Compound; Space group; System; Method; Result
tetragonal LaCoSi; P4/nmm; -; SevenNet-0 (machine-learned potential); lowest ω_opt(Γ) (< 0 if imaginary) 73.35 cm⁻¹
tetragonal Ag₂SeI₄; I4/m; cell parameters taken from Ag₂TeI₄; r²SCAN+D3(BJ)-ATM; "lowest ω_opt(Γ) (< 0 if imaginary) 34.14 cm⁻¹; average ε∞ 6.277; n_avg (long-wavelength limit, mean over directions) 2.505"
cubic krypton; Pm3̄n; at p = 6 GPa; r²SCAN+D3(BJ); lowest ω_opt(Γ) (< 0 if imaginary) 44.21 cm⁻¹
trigonal Zr₂S; P3̄m1; -; vdW-DF-cx; lowest ω_opt(Γ) (< 0 if imaginary) 126.6 cm⁻¹
HfZrO4; Pc; -1% biaxial strain in the (001) plane; PBEsol; "lowest ω_opt(Γ) (< 0 if imaginary) 131.4 cm⁻¹; average ε∞ 5.339; n_avg (long-wavelength limit, mean over directions) 2.311"
rhombohedral Hf₃O; R3̄c; -; PBEsol; lowest ω_opt(Γ) (< 0 if imaginary) 91.11 cm⁻¹
monoclinic GaAl₂BN₄; Pm; -; HSE06; lowest ω_opt(Γ) (< 0 if imaginary) 198.8 cm⁻¹
monoclinic MgCd₂ZnSO₃; Pm; -; HSE12s; lowest ω_opt(Γ) (< 0 if imaginary) 68.71 cm⁻¹
tetragonal LiSrBi; P4/nmm; -; PBEsol; lowest ω_opt(Γ) (< 0 if imaginary) 54.59 cm⁻¹
trigonal LaAl₂Si₂; P3̄m1; -; PET-MAD-S 1.6 (machine-learned potential); lowest ω_opt(Γ) (< 0 if imaginary) 125.0 cm⁻¹
tetragonal Ga₃Al₂N₂As₃; I4̄m2; -; r²SCAN; lowest ω_opt(Γ) (< 0 if imaginary) 66.82 cm⁻¹
monoclinic Mg₂ZrTiO₆; C2/m; -; rigid-ion Morse (force field); lowest ω_opt(Γ) (< 0 if imaginary) -98.83 cm⁻¹
monoclinic CH₂As₄; Pm; -; rVV10; lowest ω_opt(Γ) (< 0 if imaginary) -41.91 cm⁻¹
rhombohedral Ti₂Se₃; R3̄c; (0001) in-plane biaxial strain of +1%, no out-of-plane cell relaxation; GFN1-xTB (tight binding); lowest ω_opt(Γ) (< 0 if imaginary) 93.85 cm⁻¹
monoclinic La₂LuAlO₆; P2₁/c; cell parameters taken from La₂LuScO₆; r²SCAN; "lowest ω_opt(Γ) (< 0 if imaginary) 71.50 cm⁻¹; average ε∞ 4.336; n_avg (long-wavelength limit, mean over directions) 2.082"
Ca3AuN; Pm-3m; -2.4% uniaxial strain along [001]; PBEsol; lowest ω_opt(Γ) (< 0 if imaginary) 72.98 cm⁻¹